Computed values

Crystal & System & Theory & Remark & Result \\
\hline
Si & boron interstitial, charge +1, atom: B with 5 Si at 2.02 to 2.25 Å, part of the defect & HSE06 ΔSCF on r2SCAN geometries & such values missed their lab check, which had only other elements; one k-point can split like atoms by about 0.3 eV & ΔE$_B$(B 1s) relative to B_Si (q = -1) 1.77 eV \\
Ba-alloyed RP Sr$_2$TiO$_4$ (1 Sr → Ba per 4 f.u.) & P4mm, stress-free & DD-PBE0 on r2SCAN+rVV10 geometries & not checked against measurements & computed energy band gap 3.77 eV \\
fcc Cu(110) with one adsorbed H atom per cell & 108 Å² surface cell & r2SCAN + Boltzmann transport & this method missed its lab check & fraction of drift momentum lost in surface scattering, 1 - p (0 if specular) 0.246; excess resistivity × film thickness per surface, thick-film limit, mean over current directions 3.24 μΩ cm nm; resistivity increase due to surface scattering times film thickness, per surface, for thick films carrying current along [1$\bar{1}$0] 2.75 μΩ cm nm; resistivity increase due to surface scattering times film thickness, per surface, for thick films carrying current along [001] 3.73 μΩ cm nm; diffuse surface scattering cross section per defect 14.8 Å²; surface-defect resistivity increase times thickness, referred to the clean surface, per 1 nm⁻² of defects 1.95 μΩ cm nm \\
L12 Al3Sc(111) / 6 atomic planes of rock-salt TiN(001) / L12 Al3Sc(111) junction & bottom to top, 3:10:3 surface-cell matching, strain up to 2.3%, close-packed rows parallel, leads aligned & PBEsol + Landauer transport & the same calculation in r2SCAN missed its lab check on sharp joins of pure metals; an idealized interface & area-normalized resistance 4.53 fΩ m²; mean electron reflection probability 71.2 %; ballistic Landauer conductance per unit area 0.1570 ×10¹⁵ S/m² \\
H$_2$SO$_4$-facilitated splitting of the Si–N linkage of Si(NHSiH$_3$)$_2$(OH)-NHSiH$_3$ (a molecular model of silicon nitride) by water in aqueous media & with 3 extra waters treated explicitly, 1 mol L⁻¹ preassembled etchant, via an associative path other than the lowest path identified & LC-ωPBE-D3(BJ)/SMD//B3LYP-D4 & this method missed its lab check; ωB97M-V's Si-N barriers are far below those from measured etch rates & Gibbs energy of activation at 25 °C taken as the largest increase from the reactants or any preceding minimum 32.8 kJ/mol \\
amorphous Si3N4 with 4.3 NH2 and 4.3 NH per nm² & dicarbonyl(methylcyclopentadienyl)(nitrosyl)molybdenum adsorbed on a full inhibitor layer of acetylacetone (enol) (bound by Hacac + NH2* → C5H7O2* + NH3; 3.4 per nm²), less one molecule per cell,, 1.16 nm² cell & transition-state theory on r2SCAN+rVV10 & not checked against measurements; one patch of a glass that a learned potential made; the slab has a lower form; with estimated vibrations & Arrhenius activation energy E$_a$,des for desorption of the intact molecule, T = 250 °C 0.71 eV; log10 of the prefactor of molecular desorption in s⁻¹ at 250 °C 17.9; log10 k$_{des}$ (k$_{des}$ in s⁻¹) for desorption of the intact molecule at 150 °C 9.4; log10 k$_{des}$ (k$_{des}$ in s⁻¹) for desorption of the intact molecule at 250 °C 11.1; log10 k$_{des}$ (k$_{des}$ in s⁻¹) for desorption of the intact molecule at 350 °C 12.1 \\
an isolated pair of neutral Al and Os atoms & lowest electronic state found, classical scattering by the repulsive part of the potential, by centre-of-mass energy & scalar-relativistic Hartree-Fock & not checked against measurements & σ$_m$ at 100 eV 3.92 Å²; σ$_m$ at 300 eV 2.39 Å²; σ$_m$ at 1000 eV 1.23 Å²; σ$_m$ at 3000 eV 0.623 Å² \\
amorphous InGaZnO4 of low density (5.53 g/cm³) & In atom (neighbours O at 2.04, 2.04, 2.07, 2.25 and 2.33 Å; nearest metal In at 3.08 Å; 3.67 Å from the defect) at an O vacancy (charge +1; the missing O was bonded to 2 In and 1 Ga; nearest metals Ga at 1.3 Å, In at 1.9 Å, In at 2.7 Å, Ga at 3.3 Å and Zn at 3.6 Å) & r²SCAN & not checked against measurements; a learned potential made the glass; this method's Ga and In couplings were 30 to 70% too small in two measured radicals; the isotropic part lacks core polarization; this form is never the stable one in HSE06 & A$_{iso}$(¹¹⁵In) 148 MHz; ¹¹⁵In A-tensor principal value (smallest by absolute value) 144 MHz; ¹¹⁵In hyperfine coupling tensor principal component (intermediate in magnitude) 145 MHz; largest-magnitude eigenvalue of the In-115 hyperfine matrix 154 MHz \\
gas-phase reaction MoOCl4 + Si(OH)(OSiH3)3 → Mo(OSi(OSiH3)3)(OH)Cl4 & second reactant: a molecular model of a lone silanol; surface modeled: silica & transition-state theory with Eckart tunneling on PW6B95-D3(BJ)//ωB97X-D3(BJ) (ωB97X-V for some structures) & not checked against measurements & decadic logarithm of the reaction rate constant in cm³ per molecule per second at 100 °C in the high-pressure limit -27.7; decadic logarithm of the reaction rate constant in cm³ per molecule per second at 200 °C in the high-pressure limit -25.4; decadic logarithm of the reaction rate constant in cm³ per molecule per second at 300 °C in the high-pressure limit -23.9; decadic logarithm of the reaction rate constant in cm³ per molecule per second at 400 °C in the high-pressure limit -22.9 \\
TiN(111) with a full monolayer of O at the next-layer N lattice sites and 1/3 ML H bonded to O & MoCl5 adsorbed on a full inhibitor layer of trimethoxy(propyl)silane (bound by Si(nPr)(OMe)3 + H* → SiC5H13O2* + CH4O; 1.8 per nm²), 1.62 nm² supercell & transition-state theory on r2SCAN+rVV10 & not checked against measurements; each molecule is taken to wait as the bound ion; the adsorbed precursor is ionized, so this holds only at about one per cell; with estimated vibrations & Arrhenius activation energy E$_a$,des for desorption of the intact molecule, T = 400 °C 1.94 eV; log10 of the prefactor of molecular desorption in s⁻¹ at 400 °C 16.8; log10 k$_{des}$ (k$_{des}$ in s⁻¹) for desorption of the intact molecule at 250 °C -1.9; log10 k$_{des}$ (k$_{des}$ in s⁻¹) for desorption of the intact molecule at 400 °C 2.3; log10 k$_{des}$ (k$_{des}$ in s⁻¹) for desorption of the intact molecule at 550 °C 5.0 \\
amorphous SiOCN containing 11 atomic percent hydrogen (modeled as Si$_{40}$O$_{40}$N$_{18}$C$_{10}$H$_{14}$) & reaction Si-C + HF → Si-F + H-C of one molecule with one Si-C bond, local environment of one typical 1.88 Å bond: 2 O, 1 N and 1 C around the attacked Si, 2 H and 2 Si around the departing C, with angles of 106°, 106° and 129° to the bond at the latter & r2SCAN+rVV10 & this method missed its lab check on reaction energies; the glass is a bond-switching model & energy change on reaction, starting from the free gas and the gas-free glass (negative when favoured) -0.47 eV \\
rhombohedral MoS$_2$ & nickel interstitial & G₀W₀@r2SCAN + r2SCAN+rVV10 relaxation energies & a lower state may be missing; less sure for a partly filled d or f shell; not converged with the cell's size; not checked against measurements & ε(0/1+) − E$_v$ 0.12 eV \\